Calculated properties

crystal & symmetry & case & observed & functional & remark & result \\
\hline
Sn$_{15}$TiZn$_{8}$O$_{40}$ & Cm, monoclinic & - & - & HSEsol & - & calculated fundamental gap including spin–orbit effects 3.08 eV; density ρ 6.14 g/cm3; signed distance to the hull of all other phases (positive above) 82 meV per atom \\
ZnAlON & Pmc21 & F on O's site & - & a hydrogen-like model (on r²SCAN+rVV10's band mass) & a hydrogen-like estimate & HSE06 trap depth of the deepest defect level, relative to the nearest band edge 0.05 eV; HSE06 donor transition level of the dopant below the conduction-band minimum 0.05 eV \\
PtLu & Pnma, orthorhombic & - & formation enthalpy -236.8 kJ/mol (298 K, high temperature calorimetry) & r²SCAN & - & formation energy per atom -1.4 eV atom⁻¹ \\
Bi$_{2}$Ca$_{4}$O & I4/mmm, tetragonal & - & - & G0W0 with spin-orbit coupling & - & calculated band gap E$_{g}$ 1.5 eV \\